First-principles data

transition-state theory on optB88-vdW//r2SCAN+rVV10 gives (1,3-cyclohexadiene)(p-cymene)ruthenium adsorbed on a full inhibitor layer of aniline (bound by aniline → C6H6N* + ½ H2; 4.5 per nm²), less one molecule per cell, on clean TiN(100) (1.78 nm² cell, gas at 10 Pa) (remark: not checked against measurements; its electronic state is in doubt; with estimated vibrations) a lg θeq for molecular adsorption at 250 °C, with no reactions considered of -4.6.
transition-state theory on r2SCAN+rVV10 gives tetrakis(dimethylamido)hafnium adsorbed on a full inhibitor layer of benzoic acid (bound by PhCOOH + OH* → C7H5O2* + H2O; 5.0 per nm²), less one molecule per cell, on OH-terminated amorphous HfO2 (6.7 OH nm⁻²) (1.19 nm² cell, gas at 10 Pa) (remark: not checked against measurements; one patch of a glass that a learned potential made; with estimated vibrations) a lg θeq for molecular adsorption at 250 °C, with no reactions considered of -8.8.
transition-state theory on HSE06-D3(BJ)//r2SCAN+rVV10 predicts that dicobalt hexacarbonyl tert-butylacetylene adsorbed on methylated amorphous SiO2 as a model for SiOCH, with 2.8 Si–CH3 nm⁻² and 1.4 OH nm⁻² (1.45 nm² cell, gas at 10 Pa) (remark: not checked against measurements; one patch of a glass that a learned potential made; the slab may have a lower form) has a lg θeq for molecular adsorption at 250 °C, with no reactions considered of -7.3.
transition-state theory on optB88-vdW//r2SCAN+rVV10 gives bis(diethylamino)silane adsorbed on a full inhibitor layer of aniline (bound by aniline → C6H6N* + ½ H2; 2.7 per nm²) on W(110) (clean surface) (1.48 nm² cell, gas at 10 Pa) (remark: not checked against measurements; with estimated vibrations) a lg θeq for molecular adsorption at 250 °C, with no reactions considered of -5.8.